{"compound": "tetragonal Mo3B2", "space_group": "P4/mbm, No. 127", "system": "substitutional rhodium impurity at the molybdenum site (6-fold site), 1 in 18", "method": "r2SCAN", "density of states within about 0.4 eV of the Fermi level [states/eV per atom]": 0.482}
{"compound": "orthorhombic LiCs2Sb", "space_group": "Cmcm, No. 63", "system": "(010) face, 17.5 Å film", "method": "SG4", "electron affinity [eV]": 1.66}
{"compound": "monoclinic AgNCO", "space_group": "P21/m, No. 11", "system": "two-dimensional (2D) nanosheet, 3 layers", "method": "r2SCAN+D3(BJ)", "mean distance to the nearest neighbour [Å]": 1.415, "height between the outermost atoms [Å]": 18.08, "mean spacing of the layers [Å]": 5.606}
{"compound": "orthorhombic Hg6CdSeS6", "space_group": "Imm2, No. 44", "method": "HSE06", "calculated band gap [eV]": 0.50}